First-principles data

Within HSE06 + SOC, holes in trigonal AgAsTeO6 in P-31c, trigonal is found to have a highest power factor normalised by the relaxation time at 900 K of 72 ×10¹⁰ W/(m K² s). The 193Ir Mössbauer spectrum of Ca2CoIrO6 in P-1 was studied in r²SCAN, where its Ir Mössbauer ΔEQ equals 0.51 mm/s, its EFG Vzz (Ir) equals 2.96 ×10²¹ V/m² and its asymmetry parameter of the electric field gradient at Ir equals 0.85. Within r2SCAN + SOC, Ni2CoSe4 in C2/m is found to have an orbital moment of Ni with magnetisation in the [0.13 1 0.33] direction of 0.048 μ_B, an orbital moment of Co with magnetisation in the [0.13 1 0.33] direction of 0.062 μ_B, an orbital moment of Ni with magnetisation in the [0.18 −0.70 1] direction of 0.051 μ_B and an orbital moment of Co with magnetisation in the [0.18 −0.70 1] direction of 0.061 μ_B. Zr5Au3B in P63/mcm was studied in r²SCAN, where its EFG Vzz (Au) equals 17.3 ×10²¹ V/m², its asymmetry parameter of the electric field gradient at Au equals 0.53, its magnitude of the Au quadrupole coupling constant equals 228 MHz and its frequency of the uppermost Au NQR line equals 119 MHz. Within r2SCAN+U, triclinic Na2Ni(SeO4)2·2H2O in P-1, triclinic (T = 300 K) is found to have a coherences' conductivity κC as a percentage of total lattice thermal conductivity of 18. CoFeS4 in P2/m was studied in r2SCAN + SOC, where its orbital moment of Co with magnetisation in the [0.85 0 1] direction equals 0.046 μ_B, its orbital moment of Fe with magnetisation in the [0.85 0 1] direction equals 0.002 μ_B, its orbital moment of Co with magnetisation in the [1 0 −0.57] direction equals 0.030 μ_B and its orbital moment of Fe with magnetisation in the [1 0 −0.57] direction equals 0.009 μ_B. Within r²SCAN, BaCa2LaNi in P4/mmm is found to have a Ba 5d contribution to N(EF) in states per eV per Ba atom of 1.13, a Ca 3d contribution to N(EF) in states per eV per Ca atom of 0.36, a La 5d contribution to N(EF) in states per eV per La atom of 0.85, a La 4f contribution to N(EF) in states per eV per La atom of 0.090 and a Ni 3d contribution to N(EF) in states per eV per Ni atom of 0.18. cubic Ba2Ru3O9 in I23, cubic was studied in r²SCAN, where its shortest Ru–O bond length equals 1.95 Å and its shortest Ba–O bond length equals 2.64 Å. Within r2SCAN+rVV10, CsNpSe3 in Pm-3m is found to have an energy of formation including the spin-orbit interaction of -1.417 eV/atom. Within r²SCAN, the VN/ZnSe(110) interface is found to have an interfacial energy per unit area (γ_int) of 1.19 J m⁻². Within r²SCAN, monoclinic BaRuV2O8 in C2/m, monoclinic is found to have an electron band mass of 1.90 m0. Within HSE06 + SOC, holes in Sc2GeO5 in C2/c is found to have a thermopower at room temperature for a doping level of 1e+21 cm⁻³ of 74 uV/K.